Compound	Symmetry	System	Theory	Result	expt.
GeS2	P42/nmc	-1.5% biaxial strain in the (001) plane	PBE+D3(BJ)	lowest optical phonon at the zone centre (negative if imaginary) 41.06 cm⁻¹; mean electronic relative permittivity 6.287; long-wavelength refractive index (mean over directions) 2.507	unstrained GeS2 (amorphous): refractive index = 2.2 (at 589 nm)
NbSe2	-	sheet, +1% biaxial strain in its plane	GGA-PBEsol	lowest optical phonon at the zone centre (negative if imaginary) 127.5 cm⁻¹	-
alpha-Ti	P63/mmc	+0.5% biaxial strain in the (0001) plane	MEAM (force field)	lowest optical phonon at the zone centre (negative if imaginary) 171.8 cm⁻¹	-
GeSi3	R3m	-	GFN1-xTB (tight binding)	lowest optical phonon at the zone centre (negative if imaginary) 79.36 cm⁻¹	-